Q: What does LC-ωPBE-D3(BJ)/SMD//B3LYP-D4 give for the hydrolytic cleavage of the Si–N bond of Si(NH2)2-NH in the cyclic silicon nitride cluster Si(NH2)2NH(SiH2NH)2 by aqueous acid (H3O⁺) (3 further explicit waters, etchant at 1 mol/L, associative path) (remark: this method missed its lab check)?
A: The Gibbs energy of the reactant complex relative to the separated reactants (25 °C) is -24.3 kJ/mol, the Gibbs energy of the first transition state relative to the separated reactants (Si-O forms, 25 °C) is 5.8 kJ/mol, the Gibbs energy of the first intermediate relative to the separated reactants (adduct, 25 °C) is -11.9 kJ/mol, the Gibbs energy of the second transition state relative to the separated reactants (2 H transfers, 25 °C) is 9.6 kJ/mol, the Gibbs energy of the second intermediate relative to the separated reactants (adduct, 25 °C) is -17.1 kJ/mol and the Gibbs energy of the third transition state relative to the separated reactants (2 H transfers, 25 °C) is 6.2 kJ/mol.

Task: estimate the LAK on r2SCAN geometries result for an O atom (bonded to 1 In and 2 Ga; 2.45 Å from the defect) at interstitial H (charge -1; as a hydroxyl; nearest metals In at 2.6 Å, Zn at 2.6 Å, Ga at 2.7 Å, Ga at 2.8 Å and In at 3.0 Å) in amorphous InGaZnO4 (a-InGaZnO4) (remark: such values missed their lab check; a learned potential made the glass; metals trap two of the electrons, and in HSE06 such forms are almost never as stable as charge +1; includes a lasting rearrangement of the glass).
Answer: quadrupole coupling C_Q of ¹⁷O 5.63 MHz

Q: What does CCSD(T)//PBE0-D3(BJ) give for the gas-phase reaction Ag(OEt) → AgH + MeCHO (remark: not checked against measurements)?
A: The activation enthalpy at 298 K (one step) is 111.4 kJ/mol.

Task: estimate the PBEsol ΔSCF on r2SCAN+rVV10 geometries result for a Si atom (in a molecule with no bond to the surface; bonded to 3 H and N) of intact adsorbed SiH3(NiPr2) on low-cristobalite SiO2 (101) facet terminated by single silanols at 4.9/nm² (coverage 0.61 per nm²) (remark: not checked against measurements).
Answer: core-level Si 2p3/2 binding-energy shift (relative to Si bonded to 3 H and N in gaseous SiH3(NiPr2)) 0.30 eV

Q: What does r2SCAN+rVV10 give for a free-standing (010) slab of polar orthorhombic (Pca21) HfO2 with 2 cation layers (polar axis c, bare) (remark: not checked against measurements)?
A: The polar displacement in the film's middle as a share of the bulk's (along the bulk's direction) is 132 %, the polar displacement of the cations relative to the anions in the film's middle (in-plane magnitude) is 0.380 Å and the polar displacement of the cations relative to the anions in the film's middle (out-of-plane magnitude) is 0.000 Å.

Task: estimate the r2SCAN-D4//ωB97X-D3(BJ) result for the gas-phase ion-pair formation e⁻ + AlBr3(NCMe) → AlBr2(NCMe)⁺ + Br⁻ + e⁻ (NCMe: acetonitrile) (remark: not checked against measurements).
Answer: thermochemical threshold energy at 0 K 6.87 eV

Task: estimate the ωB97M(2)//PBE0-D3(BJ) result for the gas-phase reaction WFCl5 → WFCl4 + Cl.
Answer: bond dissociation enthalpy at 298 K 216.5 kJ/mol

Q: What does r2SCAN+rVV10 give for the removal of one surface atom as AlBr3(g) on AlN(0001) with every outermost Al singly capped (NH2:NH3 = 3:1), following NH2 → Br ligand exchange at 3.0 nm⁻² (1.00 nm² cell) (remark: not checked against measurements; a rebuilt layer, which a real surface needn't reach; an upper bound; the polar slab has an unscreened field)?
A: The removal energy (at the easiest site found, with any ligands taken from the surface) is 5.99 eV.

Q: What does B3LYP-D4/C-PCM with 12 explicit outer waters give for the [NiF3(H2O)3]⁻ anion in water (octahedral, triplet)?
A: The mean bond length from Ni to F is 2.048 Å, the mean bond length from Ni to water is 2.113 Å, the number of hydrogen bonds donated to the outer waters is 6 and the number of hydrogen bonds accepted from the outer waters is 9.

Task: estimate the r2SCAN+rVV10 result for BCl3 adsorbed on bare Rh(111) (coverage 1.01 per nm², intact) (remark: this method missed its lab check; at best metastable, as a reacted form is lower in r2SCAN+rVV10).
Answer: adsorption energy (negative if bound) -1.75 eV

Task: estimate the scalar-relativistic LDA result for a pair of neutral Kr and Bi atoms in vacuum (lowest electronic state found, relative to the separate atoms) (remark: not checked against measurements).
Answer: interaction energy (0.35 Å apart) 10171.0 eV, interaction energy (0.4 Å apart) 7025.9 eV, interaction energy (0.45 Å apart) 4945.9 eV, interaction energy (0.5 Å apart) 3533.6 eV, interaction energy (0.6 Å apart) 1932.4 eV and interaction energy (0.7 Å apart) 1138.9 eV

Q: What does ωB97M-V//ωB97X-D3(BJ) give for the gas-phase dissociation SiPhCl2⁺ → SiPhCl⁺ + Cl (remark: not checked against measurements)?
A: The dissociation energy at 0 K is 4.70 eV.